Simulation summary

Q: What does DFT (PBEsol) give for the (1 1 1) surface of gamma′-trinickel aluminide (4.1 Å film)?
A: The mean distance to the nearest neighbour is 2.423 Å, the distance between the film's outermost nuclei is 2.229 Å and the shortest distance between two atoms is 2.398 Å.

Task: estimate the DFT (PBE) result for the (11-20) surface of CuPt-ordered InGaAs2 in R3m (6.3 Å film).
Answer: mean distance to the nearest neighbour 2.526 Å, distance between the film's outermost nuclei 4.871 Å and shortest distance between two atoms 2.460 Å

Q: What does DFT (PBE) give for the (1 0 0) surface of ordered W0.5Mo0.5N in Imm2, #44 (8.6 Å film)?
A: The mean distance to the nearest neighbour is 2.126 Å, the distance between the film's outermost nuclei is 7.061 Å and the shortest distance between two atoms is 2.082 Å.

Q: What does DFT (PBE) give for the (0 1 0) surface of ordered Zr0.5Ti0.5O2 in Pc, #7 (5.0 Å film)?
A: The mean distance to the nearest neighbour is 1.919 Å, the distance between the film's outermost nuclei is 4.201 Å and the shortest distance between two atoms is 1.836 Å.

Q: What does DFT (PBEsol) give for the (0 0 1) surface of NaLiV2O6 in C2/c, #15 (10.7 Å film)?
A: The mean distance to the nearest neighbour is 1.781 Å, the distance between the film's outermost nuclei is 9.710 Å and the shortest distance between two atoms is 1.629 Å.

Task: estimate the DFT (PBEsol) result for the (010) surface of WTa2 in Fmmm (6.9 Å film).
Answer: mean distance to the nearest neighbour 2.735 Å, distance between the film's outermost nuclei 4.589 Å and shortest distance between two atoms 2.708 Å

Q: What does DFT (LDA) give for the (0 1 0) surface of RbKRe4As4 in C2/m, #12 (5.9 Å film)?
A: The mean distance to the nearest neighbour is 2.654 Å, the distance between the film's outermost nuclei is 4.749 Å and the shortest distance between two atoms is 2.439 Å.

Task: estimate the DFT (LDA) result for the (10-10) surface of rubidium graphite (RbC8) in P6/mmm, #191 (4.3 Å film).
Answer: mean distance to the nearest neighbour 1.459 Å, distance between the film's outermost nuclei 3.514 Å and shortest distance between two atoms 1.236 Å

Q: What does DFT (r2SCAN) give for the (1 1 0) surface of ordered Cd0.5Hg0.5Te in Pmc2_1, #26 (11.9 Å film)?
A: The mean distance to the nearest neighbour is 2.792 Å, the distance between the film's outermost nuclei is 9.911 Å and the shortest distance between two atoms is 2.718 Å.

Task: estimate the DFT (PBEsol) result for the (010) surface of Pb2O3 in Cmcm (11.1 Å film).
Answer: mean distance to the nearest neighbour 2.220 Å, distance between the film's outermost nuclei 10.21 Å and shortest distance between two atoms 2.171 Å

Q: What does DFT (PBEsol) give for the (1 1 0) surface of L10 NiPt in P4/mmm, #123 (5.7 Å film)?
A: The mean distance to the nearest neighbour is 2.559 Å, the distance between the film's outermost nuclei is 3.714 Å and the shortest distance between two atoms is 2.542 Å.

Task: estimate the DFT (PBEsol) result for the (0 1 0) surface of SnSi2CGe2 in Imm2, #44 (7.7 Å film).
Answer: mean distance to the nearest neighbour 2.235 Å, distance between the film's outermost nuclei 6.525 Å and shortest distance between two atoms 1.929 Å